Simulation summary

According to PBE0-D3(BJ)//ωB97X-D3(BJ), the gas-phase abstraction MoO2Cl2 + CH3 → MoO2Cl + CH3Cl (remark: the same calculation in ωB97M-V missed its lab check on activation energies; the saddle lies below the separated products) has an activation enthalpy at 298 K (from separated reactants, doublet path) of 43.5 kJ/mol.
According to PBE0-D3(BJ)//ωB97X-D3(BJ), gaseous SeHMe (name: hydrido(methyl)selenium) (remark: not checked against measurements; not a one-electron transition, so may not be a spectrum's first strong band; the ion is at best metastable) has an anion vertical detachment energy (the anion is in loosely held pieces) of 2.01 eV.
At the DFT (r2SCAN) level, an O atom (bonded to 2 In and 1 Ga at 1.85 to 2.11 Å) in a-InGaZnO4 (low density, 5.53 g/cc) (melt-quench model no. 7, without defects) (remark: such values missed their lab check; a learned potential made the glass) shows a quadrupole coupling C_Q of ¹⁷O of 3.87 MHz and a field-gradient asymmetry η of 0.49.
At the a collision-limit estimate on PBE0-D3(BJ) level, the gas-phase reaction SbCl3(py) → SbCl3 + pyridine (py: pyridine) (remark: not checked against measurements) shows a log10 of an upper bound on the high-pressure rate constant in s⁻¹ (200 °C) of 12.4.
According to DFT (r2SCAN), an In atom (neighbours O at 2.09, 2.11, 2.12, 2.18 and 2.24 Å; nearest metal Zn at 2.83 Å) in In-Zn-O in the amorphous phase (In:Zn at. ratio 1:2) (melt-quench model no. 1, without defects) (remark: not checked against measurements; a learned potential made the glass) has an initial-state In 1s binding-energy shift (relative to its element's mean in the defect-free film) of -0.19 eV.
At the LAK on r2SCAN geometries level, an In atom (bonded to 5 O; 3.49 Å from the defect) at an O vacancy holding one H (charge -1; as H on metal; the missing O was bonded to 2 In and 1 Zn; nearest metals Ga at 1.1 Å, Zn at 1.8 Å, Zn at 2.0 Å, In at 3.3 Å and Zn at 3.4 Å) in amorphous In-Ga-Zn oxide (In:Ga:Zn = 3:1:1) (remark: such values missed their lab check, which had only other elements; a learned potential made the glass; it may ionize in a larger cell; metals trap two of the electrons, and in HSE06 such forms are almost never as stable as charge +1) shows a quadrupole coupling C_Q of ¹¹⁵In of 141 MHz.
At the PBEsol ΔSCF on r2SCAN+rVV10 geometries level, an N atom (in C12H30HfN3; bonded to 2 C and Hf) of the adsorbed product of the step O-H* + Hf(NEt2)4 → O-Hf(NEt2)3* + HNEt2 on hydroxylated m-HfO2(-111) slab with 2.3 singly coordinated and 2.3 bridge-bonded OH groups per nm² of surface (adsorption density 0.76 nm⁻²) (remark: its lab check passed, but had no case like this; the product may have lower forms) shows a core-level N 1s binding energy (from the vacuum level of the adsorbate-free surface, calibrated to one measured line) of 402.57 eV.
According to r2SCAN+rVV10, substitutional nitrogen on the sulfur sublattice of an unsupported 2H-MoS2 monolayer at 2% tensile biaxial strain (remark: such values missed their lab check) has a transition level above valence band (+1/0) of -0.14 eV, a transition level below conduction band (+1/0) of 1.43 eV, a transition level relative to the vacuum level (+1/0) of -6.15 eV, a transition level above valence band (0/-1) of 0.79 eV, a transition level below conduction band (0/-1) of 0.51 eV and a transition level relative to the vacuum level (0/-1) of -5.23 eV.
At the LAK on r2SCAN geometries level, an O atom (bonded to 2 In, 1 Ga and 1 Zn; to 2 In and 1 Ga without the defect; 3.56 Å from the defect) at an O vacancy (charge 0; the missing O was bonded to 1 In, 1 Ga and 2 Zn; nearest metals Zn at 1.6 Å, Zn at 1.7 Å, In at 2.1 Å, Ga at 2.9 Å and Ga at 3.7 Å) in amorphous oxide with a metal composition of In:Ga:Zn = 1:1:2 (remark: such values missed their lab check; a learned potential made the glass; includes a lasting rearrangement of the glass) shows a quadrupole coupling C_Q of ¹⁷O of 3.74 MHz.
According to ωB97M-V//ωB97X-D3(BJ), the gas-phase dissociative ionization e⁻ + GaH2(NMe2) → GaH2 + NMe2⁺ + 2 e⁻ (remark: not checked against measurements; a ground state's spin is unsure; the ion is taken intact, though it has a lower isomer) has a thermochemical threshold energy at 0 K of 12.22 eV.
According to ωB97X-D3(BJ), WCl6 + AlH(CH3)2 → WHCl5 + Al(CH3)2Cl (gas-phase ligand exchange) has a W-Cl distance (reacting bond in the first reactant) of 2.27 Å, a W-Cl Mayer bond order (reacting bond in the first reactant) of 1.17, a Hirshfeld charge on the W in the first reactant of 0.57 e, a Al-H distance (reacting bond in the second reactant) of 1.59 Å, a Al-H Mayer bond order (reacting bond in the second reactant) of 0.94 and a Hirshfeld charge on the Al in the second reactant of 0.55 e.
According to B2GP-PLYP-D3(BJ)//ωB97X-D3(BJ), the gas-phase dissociative ionization e⁻ + HfMe(OMe) → HfMe⁺ + OCH3 + 2 e⁻ (remark: not checked against measurements) has a thermochemical threshold energy at 0 K of 11.66 eV.